DFT results

Task: estimate the SevenNet-l3i5 (machine-learned potential) result for CN4Si2 [Aea2] (+0.5% uniaxial strain parallel to [010]).
Answer: strain energy 0.378 meV/atom and axial stress under uniaxial loading (tensile positive) 1.809 GPa

Q: What does PET-OMat-S (machine-learned potential) give for AuPdSb4 [P4/mmm]?
A: The formation enthalpy is -0.10 eV per atom.

Q: What does DFT-PBEsol give for Al2CoO6Sr2 [C2/m] (remark: doubtful)?
A: The conduction-band effective mass is 7.15 m₀.

Q: What does SevenNet-0+D3(BJ) (machine-learned potential) give for C4H20Cl6Ir2O6 [P-1] (-1.6% biaxial strain in the (001) plane)?
A: The volume is 10.9 A^3/atom.

Q: What does SOGGA give for Ba4CdSn8TlZn6 [I-42m] (remark: doubtful: it includes the strain energy of another functional's geometry)?
A: The formation enthalpy is -0.43 eV per atom.

Q: What does PET-MAD-S 1.6 (machine-learned potential) give for HgSe3Te3Zn5 [P3m1] (shear strain of +2.25% between the [11-20] and [1-100] directions)?
A: The strain energy is 0.971 meV/atom and the shear stress is 0.511 GPa.

Q: What does DFT (LDA) give for HgInGa4Se8 [P-42m]?
A: The electronic DOS in a window of about ±0.4 eV centered on the Fermi energy is 0.269 states/eV per atom.

Q: What does SevenNet-0 (machine-learned potential) give for Al5CoPt4 [P4/mmm]?
A: The frequency of the lowest Γ-point optical mode (negative values denote imaginary frequencies) is -29.92 cm^-1.

Task: estimate the DFT-PBEsol result for a 2D slab of anhydrous magnesium chloride.
Answer: frequency of the lowest Γ-point optical mode (negative values denote imaginary frequencies) 155.4 cm^-1

Task: estimate the r²SCAN0 result for N6Zn [C2] (+2.4% equibiaxial strain in (010)).
Answer: calculated Eg 6.01 eV

Q: What does DFT (r2SCAN) give for CoIrTa [Pmmm]?
A: The lattice constant a is 3.774 angstrom, the unit cell dimension b is 3.779 angstrom, the c-axis lattice parameter is 11.78 angstrom, the ρ is 17.08 g/cm³ and the mean NN distance is 2.640 angstrom.

Q: What does DFT-PBEsol give for SiV6W [Pm-3]?
A: The νH is 0.321, the polycrystalline longitudinal sound velocity is 6.355 km/s, the polycrystalline transverse sound velocity is 3.261 km/s and the Debye temperature from elastic constants is 460.0 K.

Task: estimate the DD-RSH-CAM result for BaCa3Se4 [Cmmm] (on the lattice of BaCa3S4).
Answer: calculated direct band gap 2.965 eV

Q: What does MS2 give for Ca2HgO2I2 [C2/m]?
A: The conduction-band effective mass is 0.43 m₀.

Task: estimate the DFT (r2SCAN) result for Fe3MoTa4 [I4/mmm].
Answer: electronic DOS in a window of about ±0.4 eV centered on the Fermi energy 0.658 states/eV per atom, spin polarisation near the Fermi level 40.19 % and highest spin moment of any atom 1.480 Bohr magnetons

Q: What does MACE-MPA-0 (machine-learned potential) give for MgCd3SeTe3 [Amm2]?
A: The bulk elastic modulus is 35 GPa.

Q: What does r²SCAN+rVV10 give for Se6SnTe4Zr4 [P3m1]?
A: The calculated Eg is 0.00 eV.

Task: estimate the PET-OMAD-S (machine-learned potential) result for N4Ti3V2 [C2/m] (at 4 gigapascals).
Answer: Voigt–Reuss–Hill shear modulus 150.6 GPa, E_Hill 378.4 GPa, νH 0.257, polycrystalline longitudinal sound velocity 8.910 km/s, polycrystalline transverse sound velocity 5.099 km/s and Debye temperature from elastic constants 793.5 K

Task: estimate the DFT (LDA) result for FeNiAu2 [P4mm].
Answer: formation enthalpy 0.09 eV per atom

Q: What does OFR2 give for AlC2V4Zn [P-6m2] (+1% uniaxial strain parallel to [1-100])?
A: The electronic DOS in a window of about ±0.2 eV centered on the Fermi energy is 0.597 states/eV per atom.

Q: What does DFT (LDA) give for Y2IrPd3 [R-3m] (at 12 GPa)?
A: The electronic DOS in a window of about ±0.2 eV centered on the Fermi energy is 0.737 states/eV per atom.

Task: estimate the rVV10 result for C5H12Cl2N4OZn [P-1] (at 3 GPa).
Answer: conduction-band effective mass 2.53 m₀

Q: What does GW (G0W0@r²SCAN) give for CSe2 [P42/mnm]?
A: The calculated Eg is 4.47 eV.

Q: What does MACE-MPA-0+D3(BJ) (machine-learned potential) give for C7H8N4Te [P21] (-2% equibiaxial strain in (010))?
A: The volume is 11.2 A^3/atom.